Calculated properties

GeSiO4 (010) surface (space group #65), film 15.3 angstroms in thickness by DFT-PBE → electron affinity 5.33 eV
SnGeSi14 (space group #8) by DFT-PBEsol → E_form 0.04 eV atom⁻¹
BiSbSe3 (space group #8) by PBE+D3(BJ) → lattice constant a 14.64 angstrom, lattice parameter b 3.997 angstrom, unit-cell edge length c 9.148 angstrom, ρ 7.061 g/cm³, mean NN distance 2.719 angstrom, β (conventional cell) 93.96 deg
PtNiAl3 (space group #8), point defect V_{Pt}[0], (11-20) biaxial strain ε = -0.5%, 30-atom cell, relative to the pure elements by revPBE (remark: doubtful: it includes the strain energy of another functional's geometry) → E_f 2.77 eV
FeCoO2 (space group #123) by DFT-PBEsol (remark: not the ground state) → C13 149.9 GPa, C33 291.5 GPa, C44 8.54 GPa, largest local spin magnetic moment μ_spin 3.697 Bohr magnetons, Hill-averaged Poisson ratio 0.461
GeSiN2O (space group #9), point defect N_{i}[0], 30-site supercell by HSE06@PBE → calculated E_gap (HOMO-LUMO) 3.449 eV, cell spin magnetic moment 1 Bohr magnetons, largest local spin magnetic moment μ_spin 0.326 Bohr magnetons
Sn2GeSi5 (space group #38) by DFT-r2SCAN → atomic volume 23.7 Å³/atom
Sn3Si5Ge4 (space group #157) by MACE-MPA-0 (machine-learned potential) → atomic volume 24.9 Å³/atom